Computed values

ωB97M-V/SMD//B3LYP-D4 predicts that the third transition state in the aqueous cleavage of the Si-Si bond of SiF3-SiH(SiH3)2 (a cluster model of silicon) by water (3 further explicit waters, in pure water, associative path; at this point: Si-O breaks and H transfer) has a Wiberg bond index of the Si–Si bond to the leaving group of 0.87, a charge of the central Si in Knizia's intrinsic atomic orbital scheme of 1.67 e and an intrinsic atomic orbital (IAO) charge of the departing silicon of -0.06 e.
ωB97M-V/SMD//B3LYP-D4 gives the first transition state in the aqueous oxidation of the Si-Si bond of SiF2-Si on an edge of a ten-atom cage cut from silicon and capped with H, as on a (100) face (a cluster model of silicon) by H2O2 with F⁻ (3 further explicit waters, etchant at 1 mol/L, its parts already together, multistep oxidation; at this point: Si-F forms) a Wiberg bond index of the Si–Si bond to the leaving group of 0.93, a charge of the central Si in Knizia's intrinsic atomic orbital scheme of 1.19 e, an intrinsic atomic orbital (IAO) charge of the departing silicon of -0.01 e and a Wiberg index for the partially formed Si-F bond of 0.15.
ωB97M-V/SMD//B3LYP-D4 predicts that the first transition state in the aqueous oxidation of the Si-Si bond of SiH(OH)2-SiH3 (a cluster model of silicon) by peracetic acid with HF (3 further explicit waters, etchant at 1 mol/L, its parts already together, multistep oxidation; at this point: Si-O forms and H transfer) has a Wiberg bond index of the Si–Si bond to the leaving group of 0.93, a charge of the central Si in Knizia's intrinsic atomic orbital scheme of 1.22 e, an intrinsic atomic orbital (IAO) charge of the departing silicon of 0.32 e and a Wiberg index for the partially formed Si-O bond of 0.25.
ωB97M-V/SMD//B3LYP-D4 predicts that the second transition state in the aqueous cleavage of the Si-Si bond of SiH(OH)2-SiH3 (a cluster model of silicon) by HF with H3O⁺ (3 further explicit waters, etchant at 1 mol/L, its parts already together, associative path; at this point: Si-Si breaks) has a Wiberg bond index of the Si–Si bond to the leaving group of 0.23, a charge of the central Si in Knizia's intrinsic atomic orbital scheme of 1.66 e and an intrinsic atomic orbital (IAO) charge of the departing silicon of -0.28 e.
ωB97M-V/SMD//B3LYP-D4 gives the second intermediate in the aqueous cleavage of the Si-Si bond of SiH3-SiH3 (a cluster model of silicon) by F⁻ (1 further explicit water, etchant at 1 mol/L, associative path; at this point: with the bond broken and a new group on the center) a Wiberg bond index of the Si–Si bond to the leaving group of 0.06, a charge of the central Si in Knizia's intrinsic atomic orbital scheme of 1.05 e, an intrinsic atomic orbital (IAO) charge of the departing silicon of -0.24 e and a Wiberg bond index of the newly formed Si–F bond of 0.56.
ωB97M-V/SMD//B3LYP-D4 gives the second transition state in the aqueous oxidation of the Si-Si bond of SiF3-SiH2BH3⁻ (a cluster model of boron-doped silicon) by H2O2 (3 further explicit waters, etchant at 1 mol/L, multistep oxidation; at this point: Si-O forms, Si-Si breaks, O-O breaks and H transfer) a Wiberg bond index of the Si–Si bond to the leaving group of 0.71, a charge of the central Si in Knizia's intrinsic atomic orbital scheme of 1.68 e and an intrinsic atomic orbital (IAO) charge of the departing silicon of 0.30 e.
ωB97M-V/SMD//B3LYP-D4 gives the fourth intermediate in the aqueous oxidation of the Si-Si bond of SiF3-SiF3 (a cluster model of silicon) by H2O2 (3 further explicit waters, etchant at 1 mol/L, multistep oxidation; at this point: adduct) a Wiberg bond index of the Si–Si bond to the leaving group of 0.78, a charge of the central Si in Knizia's intrinsic atomic orbital scheme of 1.60 e and an intrinsic atomic orbital (IAO) charge of the departing silicon of 1.51 e.
ωB97M-V/SMD//B3LYP-D4 gives the first transition state in the aqueous cleavage of the Si-Si bond of SiH3-SiH3 (a cluster model of silicon) by HF2⁻ (4 further explicit waters, etchant at 1 mol/L, associative path; at this point: Si-F forms) a Wiberg bond index of the Si–Si bond to the leaving group of 1, a charge of the central Si in Knizia's intrinsic atomic orbital scheme of 0.47 e, an intrinsic atomic orbital (IAO) charge of the departing silicon of 0.37 e and a Wiberg index for the partially formed Si-F bond of 0.15.